Simulation summary

Within PBE, tetragonal Pb2ZrTiO6 in P4/mmm, tetragonal is found to have a formation energy per atom of -2.33 eV/atom.
triclinic YTaBr7F in P1, triclinic was studied in optB88-vdW, where its formation energy per atom equals -1.95 eV/atom.
orthorhombic Ga3AlN2P2 in Cmm2, orthorhombic was studied in PBEsol, where its formation energy per atom equals -0.40 eV/atom.
tetragonal LaYAl2O6 in P4/mmm, tetragonal was studied in PBEsol, where its formation energy per atom equals -3.35 eV/atom.
trigonal Cs2LiPb3I9 in P-3m1, trigonal was studied in PBE, where its formation energy per atom equals -0.98 eV/atom.
tetragonal BaLuNi2O5 in P4/mmm, tetragonal was studied in PBE+U, where its formation energy per atom equals -2.34 eV/atom.
orthorhombic NaBaFeO3 in Cmce, orthorhombic was studied in PBE+U, where its formation energy per atom equals -2.16 eV/atom.
Within SevenNet-l3i5 (machine-learned potential), monoclinic AuScO3 in C2/c, monoclinic is found to have a formation energy per atom of -1.71 eV/atom.